Computed values

Within PET-MAD-S 1.6+D3(BJ) (machine-learned potential), a sheet of ZrSn2PtSe8 [P2/m] (1 layer) is found to have an E_form of -0.6 eV atom⁻¹.

Within DFT-LDA, Sn substituting for Sb in Au₅Sb [R32] (sublattice concentration 1/4) (remark: doubtful: it includes the strain energy of another functional's geometry) is found to have a ΔE_sub of -0.7 eV.

The (100) surface of WMoSi4 [Cmmm] (4.5 Å film) was studied in r²SCAN, where its γ_surf equals 2.3 J/m2.

Within r²SCAN, the (010) Li₂GaAlO₄ surface [C2/m] (film thickness 7.1 Å) is found to have a conduction band minimum below the vacuum level of 2.9 eV.

the (010) TiRuO₄ surface [Cmmm] (film thickness 13.2 Å) was studied in r2SCAN+rVV10, where its magnetic moment per atom equals 0.3 Bohr magnetons per atom.

Cr₂TaNbO₈ [C222] was studied in GGA-PBE, where its magnetic moment per atom equals 0.5 Bohr magnetons per atom.

Within PET-OMAD-S (machine-learned potential), Na₄TlCl₄Br [R3̄m] (remark: without LO-TO splitting) is found to have a highest Γ-point phonon frequency of 226 1/cm.

Within GGA-PBEsol, a thin film exposing the (110) face of indium(III) arsenide (approximately 9 Å thick, with P on the outermost As sites) is found to have a calculated minimum direct band gap of 0.889 eV.

the (010) tantalum(V) oxide surface [Pmmn] (film thickness 6.5 Å) was studied in PET-OMAD-S (machine-learned potential), where its γ_surf equals 0.8 J/m2.

Within revPBE, the (100) Cd₅Se₄Te surface [I4̄m2] (film thickness 4.5 Å) is found to have an IP of 5.4 eV.

Within SevenNet-l3i5 (machine-learned potential), LaScTa₂O₈ [Cm] is found to have an E_form of -3.1 eV atom⁻¹.

A neutral S interstitial in WMoSTe3 [P3m1] (24-atom cell) was studied in rev-vdW-DF2, where its maximum displacement of a host atom from its unrelaxed position equals 0.323 angstrom.

Within r²SCAN, the (110) cubic indium(III) phosphide surface [F4̄3m] (film thickness 10.5 Å) (remark: doubtful: it includes the strain energy of another functional's geometry) is found to have a γ_surf of 0.7 J/m2. In experiments on it, the surface energy is 0.86 J/m² (single crystal, (110) face, indentation bend fracture).

Within PET-OMat-S (machine-learned potential), Al₃In₉S₁₄ [Pm] (remark: doubtful: the cell and its end members may not have kept one structure) is found to have a mixing enthalpy with respect to P21/m In₆S₇ and P21/m Al₆S₇ of 8.976 meV/atom.

the (001) orthorhombic indium monosulfide surface (film thickness 7.9 Å) was studied in HSE, where its conduction band minimum below the vacuum level equals 3.9 eV.

Within revPBE, the (110) SrPdCdGa₂ surface [P4/nmm] (film thickness 8.8 Å) (remark: doubtful: it includes the strain energy of another functional's geometry) is found to have a γ_surf of 0.8 J/m2.

the (100) PdNiGe₂ surface [Pmn2₁] (film thickness 7.0 Å) was studied in GGA-PBEsol, where its γ_surf equals 1.5 J/m2.

F substituting for O (site 3 of 10) in Os₃Sn₁₅O₁₄ [Cm] (sublattice concentration 1/14) was studied in r²SCAN, where its a equals 12.49 angstrom, its lattice parameter b equals 7.182 angstrom, its unit cell dimension c equals 12.99 angstrom, its average distance from the dopant site to its 3 nearest neighbors equals 2.260 angstrom and its ΔV_atom/V_atom equals 0.967 %.

A neutral vacancy on the Se sublattice in rocksalt lead(II) selenide [Fm3̄m] (32-atom supercell) was studied in GGA-PBE (remark: doubtful: the moment doesn't fit the electron count, so bands are partly filled on this k-mesh), where its calculated energy gap between occupied and unoccupied states equals 0.000 eV.

Within GGA-PBE, Ti₂SiGe [Pmmm] is found to have an electronic density of states near the Fermi level (within about 0.4 eV) of 0.631 states/eV per atom.

Cu₂HgSiSe₄ [I4̄] was studied in PBEsol+D3(BJ), where its calculated energy gap between occupied and unoccupied states equals 0.000 eV.

Within GGA-PBE, Hf substituting for Zr in ZrTiSi₄ [P2₁/m] (sublattice concentration 1/4) is found to have an electronic density of states near the Fermi level (within about 0.4 eV) of 0.278 states/eV per atom.

Within RPBE, Cl substituting for N (site 2 of 4) in Hf₅ZrN₆ [P2/m] (sublattice concentration 1/12) (remark: doubtful: it includes the strain energy of another functional's geometry) is found to have a ΔE_sub of 5.2 eV.

A Bi substitutional in diamond cubic silicon (sublattice concentration 1/32) was studied in GGA-PBEsol, where its a equals 5.472 angstrom, its average distance from the dopant site to its 4 nearest neighbors equals 2.642 angstrom and its ΔV_atom/V_atom equals 2.010 %.

The (010) surface of TaNbAl6 [C2/m] (9.6 Å film) was studied in GGA-PBE, where its γ_surf equals 2.0 J/m2.

S substituting for N (site 2 of 4) in WMoN₂ [P3m1] (sublattice concentration 1/16) was studied in GGA-PBE, where its electronic density of states near the Fermi level (within about 0.4 eV) equals 0.430 states/eV per atom.

Hf4CN3 [Pm-3m] was studied in r2SCAN+rVV10, where its calculated band gap equals 0.0 eV.

Within MACE-MPA-0 (machine-learned potential), the (001) rutile-type cobalt difluoride surface (film thickness 8.0 Å) is found to have a γ_surf of 0.8 J/m2.

the (010) Ag₃In₂BiO₆ surface [C2/m] (film thickness 15.3 Å) was studied in MACE-MPA-0+D3(BJ) (machine-learned potential), where its γ_surf equals 0.9 J/m2.

The (001) surface of MoPt2-type VPt2 [Immm] (16.9 Å film) was studied in GGA-PBEsol (remark: doubtful: it includes the strain energy of another functional's geometry), where its γ_surf equals 2.7 J/m2.

Within GGA-PBE, S substituting for Cl (next to 4 Bi, 4 Cl, 4 F and 1 Na) in NaBiF₂Cl₂ [P4mm] (sublattice concentration 1/8) is found to have a cell spin magnetic moment of 1 μB and a largest single-site spin moment (m_max) of 0.404 μB.

Within GGA-PBEsol, the (100) surface of Pd2GeSi [Pmn21] (6.9 Å film) is found to have an electronic density of states near the Fermi level (within about 0.2 eV) of 0.348 states/eV per atom.